Compound; Space group; Functional; Result
Ir6BeSn5B; P-62m; PBEsol, harmonic; "lowest zone-centre optic phonon wavenumber calculated with PBEsol (negative when imaginary) 73 cm-1; GGA-PBEsol frequency of the top Gamma-point phonon excluding the LO shift 612 cm-1; lowest cell-doubling zone-boundary phonon frequency from PBEsol (imaginary frequencies given as negative) 50 cm-1; GGA-PBEsol frequency of the leading phonon instability (negative, 0 if absent) 0 cm-1; highest phonon frequency calculated with PBEsol 613 cm-1; average phonon frequency (PBEsol) 196 cm-1"
NaNb3O3; Pm-3m; PBEsol, harmonic; "lowest zone-centre optic phonon wavenumber calculated with PBEsol (negative when imaginary) 94 cm-1; GGA-PBEsol frequency of the top Gamma-point phonon excluding the LO shift 533 cm-1; lowest cell-doubling zone-boundary phonon frequency from PBEsol (imaginary frequencies given as negative) -161 cm-1; GGA-PBEsol frequency of the leading phonon instability (negative, 0 if absent) -161 cm-1; highest phonon frequency calculated with PBEsol 533 cm-1"